Task: estimate the DFT (PBEsol) result for Ga2PAs in P3m1, No. 156 ((0001) in-plane biaxial strain of +0.8%).
Answer: computed smallest direct gap 0.707 eV
In experiments on GaP0.5As0.5 (alloy, F-43m), the smallest direct gap is 2.04 eV (polycrystal, 1e+17 carriers per cm³, 300 K, electroreflectance).

Task: estimate the r²SCAN+rVV10 result for Mo4SSe7 in Cm, No. 8 (pressure: 1 GPa).
Answer: volume 19.9 Å³ per atom

Q: What does DFT (PBE) give for SrGaGeH in P3m1 (+1% biaxial strain in the (10-10) plane) (remark: without LO-TO splitting)?
A: The highest zone-center phonon is 1081 cm⁻¹.

Task: estimate the EAM (force field) result for B2 NiAl in Pm-3m, No. 221 ((110) plane strained biaxially by +1.6%, remaining dimensions unchanged).
Answer: energy relative to the unstrained cell 6.556 meV/atom and mean in-plane stress, positive in tension 5.558 GPa